At the r2SCAN meta-GGA level, an O atom (bonded to 3 In and 1 Zn; 2.85 Å from the defect) at interstitial H (charge +1; as a hydroxyl; nearest metals Zn at 2.5 Å, Ga at 2.5 Å, In at 2.6 Å, In at 2.8 Å and In at 2.9 Å) in amorphous In-Ga-Zn oxide (In:Ga:Zn = 3:1:2) (remark: not checked against measurements; a learned potential made the glass; without the cell's charged background, about 0.2 eV higher per unit of positive charge; with the core hole its sign may differ) shows an initial-state O 1s core-level binding energy shift relative to the O average in the defect-free film of -0.16 eV and a change in the atom's initial-state O 1s binding energy on introducing the defect of 0.23 eV. At the r2SCAN meta-GGA level, an O atom (bonded to 2 In and 1 Ga; 2.74 Å from the defect) at interstitial H (charge +1; as a hydroxyl; nearest metals In at 2.5 Å, Ga at 2.5 Å, Zn at 2.5 Å, In at 2.5 Å and In at 3.0 Å) in amorphous InGaZnO4 (remark: not checked against measurements; a learned potential made the glass; without the cell's charged background, about 0.2 eV higher per unit of positive charge; with the core hole its sign may differ) shows an initial-state O 1s core-level binding energy shift relative to the O average in the defect-free film of -0.08 eV and a change in the atom's initial-state O 1s binding energy on introducing the defect of 0.28 eV. At the r2SCAN meta-GGA level, an O atom (neighbours Ga at 1.82 Å (which has 4 O), In at 2.11 Å (6 O), In at 2.34 Å (6 O)) in amorphous In-Ga-Zn oxide (In:Ga:Zn = 4:1:1) (defect-free, quenched sample 3) (remark: not checked against measurements; a learned potential made the glass) shows an initial-state O 1s core-level binding energy shift relative to the O average in the defect-free film of -0.23 eV. According to r2SCAN meta-GGA, an O atom (bonded to 3 Ga; 2.67 Å from the defect) at an O vacancy holding one H (charge -1; as H on metal; the missing O was bonded to 4 Ga; nearest metals Ga at 1.2 Å, Ga at 1.5 Å, Ga at 3.2 Å, Ga at 3.4 Å and Ga at 3.4 Å) in glassy Ga2O3 (remark: not checked against measurements; a learned potential made the glass; metals trap two of the electrons, and in HSE06 such forms are almost never as stable as charge +1; without the cell's charged background, about 0.2 eV higher per unit of positive charge; with the core hole its sign may differ) has an initial-state O 1s core-level binding energy shift relative to the O average in the defect-free film of 0.74 eV and a change in the atom's initial-state O 1s binding energy on introducing the defect of 0.22 eV. According to r2SCAN meta-GGA, an O atom (bonded to 1 Ga and 3 Zn; 3.37 Å from the defect) at interstitial H (charge +1; as a hydroxyl; nearest metals Ga at 2.4 Å, Zn at 2.5 Å, In at 2.5 Å, Zn at 2.7 Å and In at 2.7 Å) in amorphous mixed oxide of indium, gallium and zinc in the atomic proportions 4:2:3 (remark: not checked against measurements; a learned potential made the glass; without the cell's charged background, about 0.2 eV higher per unit of positive charge; with the core hole its sign may differ) has an initial-state O 1s core-level binding energy shift relative to the O average in the defect-free film of 0.16 eV and a change in the atom's initial-state O 1s binding energy on introducing the defect of 0.03 eV. According to r2SCAN meta-GGA, an O atom (bonded to 4 In; 3.71 Å from the defect) at interstitial H (charge +1; as a hydroxyl; nearest metals In at 2.4 Å, In at 2.8 Å, Zn at 2.8 Å, In at 2.8 Å and In at 2.9 Å) in amorphous mixed oxide of indium, gallium and zinc in the atomic proportions 3:1:1 (remark: not checked against measurements; a learned potential made the glass; without the cell's charged background, about 0.2 eV higher per unit of positive charge; with the core hole its sign may differ) has an initial-state O 1s core-level binding energy shift relative to the O average in the defect-free film of 0.16 eV and a change in the atom's initial-state O 1s binding energy on introducing the defect of -0.03 eV. At the r2SCAN meta-GGA level, an O atom (bonded to 2 In and 1 Ga; 3.59 Å from the defect) at interstitial H (charge +1; as a hydroxyl; nearest metals Ga at 2.3 Å, Ga at 2.3 Å, Zn at 2.4 Å, Zn at 2.5 Å and In at 2.6 Å) in amorphous mixed oxide of indium, gallium and zinc in the atomic proportions 2:2:1 (remark: not checked against measurements; a learned potential made the glass; includes a lasting rearrangement of the glass; without the cell's charged background, about 0.2 eV higher per unit of positive charge; with the core hole its sign may differ) shows an initial-state O 1s core-level binding energy shift relative to the O average in the defect-free film of -0.25 eV and a change in the atom's initial-state O 1s binding energy on introducing the defect of -0.09 eV. According to r2SCAN meta-GGA, an O atom (bonded to 1 In and 2 Ga; 3.03 Å from the defect) at interstitial H (charge +1; as a hydroxyl; nearest metals Ga at 2.4 Å, In at 2.4 Å, Zn at 2.5 Å, Ga at 2.6 Å and Ga at 2.9 Å) in amorphous mixed oxide of indium, gallium and zinc in the atomic proportions 2:3:1 (remark: not checked against measurements; a learned potential made the glass; without the cell's charged background, about 0.2 eV higher per unit of positive charge; with the core hole its sign may differ) has an initial-state O 1s core-level binding energy shift relative to the O average in the defect-free film of 0.46 eV and a change in the atom's initial-state O 1s binding energy on introducing the defect of 0.01 eV.